Formula  Space group  System  Method  Remark  Result
Co2 Ga2 Y1  I4/mmm  lutetium atom occupying an yttrium lattice site, 1 in 5  optB88-vdW  doubtful: it includes the strain energy of another functional's geometry  energy of substitution 0.33 eV
Ga3AlP4  P-1  -  PBEsol+D3(BJ)  -  computed largest energy gap near the Fermi level 0.596 eV; computed HOMO-LUMO gap 0.596 eV
In1 Pd1  C2/m  lead atom occupying an indium lattice site (next to 5 In and 6 Pd), 1 in 15  DFT (LDA)  -  density of states N(E) averaged over approximately EF ± 0.4 eV 0.376 states/eV per atom
Al1 In2 Ir4 Sn3  P2/m  -  DFT (PBEsol)  -  computed band-gap energy 0.00 eV
MgY4In3  I4/mmm  (100) surface, 5.2 Å film  DFT (r2SCAN)  -  γ_surf 1.03 J m-2
sodium tetraiodoaluminate  I-4  silicon atom occupying an aluminum lattice site, 1 in 8  B1WC  -  computed largest energy gap near the Fermi level 2.262 eV; computed HOMO-LUMO gap 1.148 eV; total spin magnetic moment of the cell 1 μ_B; max. atomic spin moment ms 0.197 μ_B
Mg3 Rh4 Ti1 (11-20)  R-3m  10.9 Å film  hybrid DFT (HSE06)  -  computed band-gap energy 0.00 eV
Ag1 F4 La1 (101)  P4/mmm  6.6 Å film  r²SCAN+D3(BJ)  -  VBM depth below vacuum 6.25 eV
ZrRuAl  P31m  neutral Al vacancy, 27-atom cell, from the pure elements  DFT (r2SCAN)  -  defect formation energy 2.80 eV
Ge2 Pd3 Si1 Ti3 (10-10)  P-62m  22.6 Å film  DFT (r2SCAN)  -  density of states N(E) averaged over approximately EF ± 0.2 eV 0.610 states/eV per atom
Ir2 La1 Sb1 Sn1 (100)  P4/nmm  4.4 Å film  r²SCAN+SOC  -  γ_surf 0.88 J m-2
N1 Zr4 (110)  Cmce  8.4 Å film  MS-B86bl  -  E_vac − EF 2.88 eV
Ba1 Fe1 Mo1 P2 (100)  I-4m2  3.9 Å film  DFT (PBEsol)  -  density of states N(E) averaged over approximately EF ± 0.2 eV 0.913 states/eV per atom; spin polarization near the Fermi level 9.64 %; max. atomic spin moment ms 2.066 μ_B
Nb2 Ru3 Ti1 (10-10)  P-3m1  15.2 Å film  HISS  -  computed band-gap energy 0.00 eV
Ca1 Pb1 (110)  P4/mmm  20.1 Å film  DFT (r2SCAN)  -  E_vac − EF 3.02 eV
bismuth tungstate  P4_2/mnm  neutral vacancy on the bismuth sublattice, 36-atom cell, from the pure elements  AM05  doubtful: it includes the strain energy of another functional's geometry  defect formation energy 4.78 eV
GdMn2Si2  I4/mmm  (100) surface, 7.7 Å film  SOGGA  -  density of states N(E) averaged over approximately EF ± 0.2 eV 0.719 states/eV per atom; spin polarization near the Fermi level -21.46 %; max. atomic spin moment ms 6.745 μ_B
Al1 Ga2 P2 Sb1  Cm  -  DFT (PBEsol)  -  electron band mass 0.24 mₑ
Ge1 S4 Sb2  R3m  neutral vacancy on the sulfur sublattice (site 1 of 4), 28-atom cell  rev-vdW-DF2  doubtful: the cell, or its vacuum, may be too small for this result  mean outward displacement of first-shell atoms from the defect site 0.094 Å; maximum host-atom displacement 0.898 Å
Bi1 F1 O3 S1  P2_1/m  -  TASK  doubtful  electron band mass 0.71 mₑ
Ru2 Ta3 W1  -  (101) film, about 9 Å thick ({310} on the underlying cubic axes), with Pt for the outermost Ru  HSE03  -  density of states N(E) averaged over approximately EF ± 0.2 eV 0.625 states/eV per atom
MgCd4Se2Te3  Cm  neutral Cd vacancy (next to 4 Te), 30-atom cell, from the pure elements  hybrid DFT (HSE06)  doubtful: it includes the strain energy of another functional's geometry  defect formation energy 3.36 eV
SrYCuS3  Cmcm  neutral Cu vacancy, 36-atom cell  SOGGA  -  computed largest energy gap near the Fermi level 1.304 eV; computed HOMO-LUMO gap 0.000 eV
Ta2VO6  P-31m  (11-20) surface, 7.7 Å film  DFT (r2SCAN)  -  mean distance to the closest neighbouring atom 1.941 Å; z_max − z_min of the slab's atomic positions 7.136 Å; minimum interatomic distance 1.858 Å